Sb on Mo's site in 2H-MoSe2 (P63/mmc) was studied in r²SCAN+rVV10 (remark: the spin is unsure), where its on-site magnetic moment of Sb in the -2 charge state, integrated over the PAW sphere equals 0.07 Bohr magnetons.